Simulation summary

[r²SCANh] BCuMg14S16 [Cm, #8]: theoretical bandgap = 2.96 eV
[r2SCAN] Mn3FeCo4Sb2 [R-3m]: E_form = -0.09 eV per atom
[r2SCAN] tetrarooseveltite (bismuth(III) arsenate), (001) facet: specific surface energy = 0.61 J/m2
[r2SCAN] AlCuMgSe4Zn [I-4, #82]: bulk modulus K = 63 GPa